Simulation summary

carborundum(10-10) [No. 194], film thickness 7.5 Å
functional: PBE+D3(BJ)
mean density of states in a window of roughly ±0.2 eV centred on E_F: 0.443 states/eV per atom

ordered Ge0.1Si0.9 [No. 8], P_{Si} (site 1 of 5), on 1 of 27 sublattice sites
functional: GGA-PBEsol
remark: doubtful: the k-points may have missed a band edge, or a crossing of bands
calculated largest energy gap near the Fermi level: 0.392 eV
calculated energy of the lowest unoccupied state relative to the highest occupied state: 0.000 eV

α-titanium(III) chloride
functional: rev-vdW-DF2
lattice constant a: 5.952 angstrom
cell length c: 17.43 angstrom
crystallographic density D_x: 2.872 g/cm^3
mean nearest-neighbor separation: 2.412 angstrom
mean spacing of neighbouring layers: 5.811 angstrom
experiment: a = 6.122, c = 17.52 Å (α), density = 2.71 g/cm³ (α, X-ray diffraction)

BZO [No. 140]
functional: LDA
remark: doubtful
harmonic mean of the directional hole effective masses: 1.718 m₀

SnBeP2, (110)-cut slab, film thickness ~10 Å, plane indexed on the ordered lattice, As replacing the outermost P atoms
functional: HSE06@PBE
calculated direct band gap: 1.038 eV

tantalum monophosphide(11-20) [No. 187], film thickness 10.0 Å
functional: GGA-PBEsol
mean density of states in a window of roughly ±0.2 eV centred on E_F: 0.481 states/eV per atom

C15 Co2Ti [No. 227], Mo_{Ti}, on 1 of 8 sublattice sites
functional: GGA-PBEsol
mean density of states in a window of roughly ±0.4 eV centred on E_F: 1.447 states/eV per atom
spin polarization near E_F: -3.80 %
largest on-site spin moment: 0.135 μB

1T-tantalum(IV) selenide, P_{Se}, 12.5% P doping, -2.25% biaxial strain in the (0001) plane
functional: PBE+D3(BJ)
lattice constant a: 3.361 angstrom
cell length c: 6.107 angstrom
mean dopant–neighbour distance over the 3 closest atoms: 2.459 angstrom
relative variation of the volume per atom: -1.923 %

Ni6Pt(100) [No. 12], film thickness 5.0 Å
functional: GGA-PBEsol
mean nearest-neighbor separation: 2.408 angstrom
geometric slab thickness excluding atomic radii: 4.235 angstrom
separation of the closest pair of atoms: 2.378 angstrom

Ca2P(10-11) [No. 166], film thickness 14.2 Å
functional: LDA
mean density of states in a window of roughly ±0.2 eV centred on E_F: 0.556 states/eV per atom

CuAl2, (101)-cut slab, ~10 Å thick, outermost Cu replaced by Ir
functional: r²SCAN
electron work function: 4.65 eV

SnAg2BaS4(010) [No. 23], film thickness 3.6 Å
functional: GGA-PBEsol
surface energy σ: 0.27 J m⁻²